DFT results

(312) twin grain boundary in C11b MoSi2 by r2SCAN (remark: not checked against measurements) → GBE (grain boundary energy) 2.156 J/m², grain boundary excess volume per unit area 0.32 Å
(2×2)-O/Ru(0001) (0.25 ML, hcp hollow), C atom (bonded to 3 H and C; 1.6 Å above the adsorbate-free surface's top heavy atom) of intact adsorbed C2H6, areal coverage of 0.99 per square nanometer by r2SCAN+rVV10 → minimum C–H bond length 1.09 Å, longest C-H bond distance 1.13 Å, carbon–carbon bond length 1.52 Å